First-principles data

rev-vdW-DF2 gives Cl on N's site in free-standing monolayer h-BN (remark: the conduction band edge is a weakly bound state; such values missed their lab check) a (+2/+1) level's depth below the conduction band minimum of 5.25 eV, a (+1/0) level's depth below the conduction band minimum of 4.91 eV and a (0/−1) level's depth below the conduction band minimum of -0.09 eV. r²SCAN gives the F_O defect in a-In-Ga-Zn-O with a cation ratio of In:Ga:Zn = 2:1:1 (mean over sites) (remark: a learned potential made the glass; not checked against measurements; some sites trap no further electrons; some of its traps are shallow in r2SCAN, and may ionise in a larger cell) a (+1/−1) level's depth below the conduction band minimum of -1.00 eV. HSE gives interstitial O in amorphous In-Ga-Zn oxide (In:Ga:Zn = 3:1:1) (at a site where it rests at charge 0 as a peroxide ion, with O bonded to Zn at 2.00 Å, In at 2.19 Å, In at 2.21 Å, and O bonded to In at 2.33 Å, In at 2.42 Å, Zn at 2.50 Å, In at 2.55 Å) (remark: a learned potential made the glass; not checked against measurements, and a related check on crystals missed; a single hole may be bound too weakly; one site in one model) a (0/−1) level's depth below the conduction band minimum of 0.58 eV, a (−1/−2) level's depth below the conduction band minimum of 0.87 eV, a (0/−1) level relative to the valence band maximum of 1.54 eV and a (−1/−2) level relative to the valence band maximum of 1.25 eV. HSE gives N on O's site in amorphous In-Ga oxide (In:Ga = 3:1) (mean over 6 sites with 3 In + 1 Ga around the replaced O) (remark: a learned potential made the glass; not checked against measurements, and a related check on crystals missed; the RPA puts such levels lower in energy) a (+1/−1) level's depth below the conduction band minimum of 0.57 eV. DD-PBE0 gives the N_O defect in a-In-Ga-Zn-O with a cation ratio of In:Ga:Zn = 2:1:2 (at an O site originally bonded to Ga at 1.90 Å, Zn at 2.05 Å, Zn at 2.05 Å, Zn at 2.05 Å) (remark: a learned potential made the glass; not checked against measurements, and a related check on crystals missed; a single hole may be bound too weakly; one site in one model) a (+1/0) level's depth below the conduction band minimum of -0.09 eV, a (0/−1) level's depth below the conduction band minimum of 0.97 eV, a (+1/0) level relative to the valence band maximum of 3.19 eV and a (0/−1) level relative to the valence band maximum of 2.13 eV. r²SCAN gives a peroxide defect (q = +2) formed by hole self-trapping in amorphous In-Zn oxide with In:Zn = 1:1 (on atoms within a few Å of an O site at the top of the valence band, originally bonded to Zn at 1.90 Å, Zn at 1.92 Å, In at 2.13 Å) (remark: a learned potential made the glass; not checked against measurements, and a related check on crystals missed; a single hole may be bound too weakly; one site in one model; includes a lasting rearrangement of the glass; the holes would rather be in the valence band) a (+2/+1) level's depth below the conduction band minimum of 1.17 eV and a (+2/+1) level relative to the valence band maximum of -0.30 eV. HISS predicts that oxygen vacancy (V_O) in low-density amorphous InGaZnO4 (ρ = 4.75 g/cm³) (mean over samples) (remark: a learned potential made the glass; not checked against measurements) has a +2/0 transition level depth below the conduction band edge, from the global-minimum site of each charge state of 0.45 eV. DD-PBE0 predicts that the N_O defect in a-In-Ga-Zn-O with a cation ratio of In:Ga:Zn = 1:1:4 (at an O site originally bonded to Zn at 1.99 Å, Zn at 2.03 Å, Zn at 2.04 Å, Zn at 2.09 Å) (remark: a learned potential made the glass; not checked against measurements, and a related check on crystals missed; one site in one model) has a (+1/−1) level's depth below the conduction band minimum of 1.39 eV and a (+1/−1) level relative to the valence band maximum of 1.90 eV. DD-PBE0 gives O vacancy in a-In2O3 (180-atom sample no. 7) (remark: a learned potential made the glass; not checked against measurements) a +2/0 transition level depth below the conduction band edge, from the global-minimum site of each charge state of -0.12 eV. HSE06 (relaxed in HSE06) predicts that amorphous indium zinc oxide (1:2 In:Zn) with one O replaced by N (at an O site originally bonded to Zn at 1.95 Å, Zn at 2.03 Å, In at 2.12 Å, In at 2.51 Å) (remark: a learned potential made the glass; not checked against measurements, and a related check on crystals missed; the RPA puts such levels lower in energy; one site in one model; includes a lasting rearrangement of the glass) has a (+1/−1) level's depth below the conduction band minimum of 0.51 eV. HISS gives oxygen interstitial defect in a-Ga-Zn-O, Ga/Zn = 1/2 (at a site where it rests at charge 0 as a peroxide ion, with O bonded to Ga at 1.89 Å, Zn at 2.03 Å, and O bonded to Zn at 2.05 Å, Zn at 2.23 Å, Zn at 2.24 Å) (remark: a learned potential made the glass; not checked against measurements, and a related check on crystals missed; a single hole may be bound too weakly; one site in one model) a (0/−1) level's depth below the conduction band minimum of 1.65 eV, a (−1/−2) level's depth below the conduction band minimum of 1.97 eV, a (0/−1) level relative to the valence band maximum of 2.01 eV and a (−1/−2) level relative to the valence band maximum of 1.70 eV. DD-PBE0 gives oxygen vacancy in amorphous indium–gallium oxide (In:Ga atomic ratio 1:1) (180-atom sample no. 8) (remark: a learned potential made the glass; not checked against measurements; corrected for the glass's own relaxation) a +2/0 transition level depth below the conduction band edge, from the global-minimum site of each charge state of 0.08 eV. HSE06 (relaxed in HSE06) predicts that amorphous indium zinc oxide (1:5 In:Zn) with one O replaced by F (at an O site originally bonded to Zn at 1.94 Å, Zn at 1.94 Å, Zn at 1.96 Å, Zn at 1.96 Å) (remark: a learned potential made the glass; not checked against measurements; one site in one model; includes a lasting rearrangement of the glass) has a (+1/−1) level's depth below the conduction band minimum of -0.68 eV. HSE gives hydrogen interstitial defect in a-Ga-Zn-O, Ga/Zn = 1/5 (mean over sites) (remark: a learned potential made the glass; not checked against measurements; the RPA puts such levels lower in energy) a +1/-1 charge-state transition level measured downward from the CBM (non-hydride configurations excluded at -1) of -0.52 eV. HSE gives an interstitial O2 molecule in amorphous In-Ga-Zn oxide (In:Ga:Zn = 1:1:2) (at a site beside a void where it rests at charge 0 as a triplet O2 molecule, with O bonded to no metal, and O bonded to no metal) (remark: a learned potential made the glass; not checked against measurements, and a related check on crystals missed; one site in one model; includes a lasting rearrangement of the glass) a (0/−2) level's depth below the conduction band minimum of 0.84 eV and a (−1/−2) level's depth below the conduction band minimum of 1.04 eV. HSE06 (relaxed in HSE06) gives amorphous indium gallium oxide (2:1 In:Ga) with one O replaced by N (at an O site originally bonded to In at 2.08 Å, In at 2.14 Å, In at 2.15 Å, In at 2.40 Å) (remark: a learned potential made the glass; not checked against measurements, and a related check on crystals missed; one site in one model) a (+1/0) level's depth below the conduction band minimum of 1.24 eV, a (0/−1) level's depth below the conduction band minimum of 0.67 eV, a (+1/−1) level relative to the valence band maximum of 1.63 eV, a (+1/0) level relative to the valence band maximum of 1.34 eV and a (0/−1) level relative to the valence band maximum of 1.92 eV.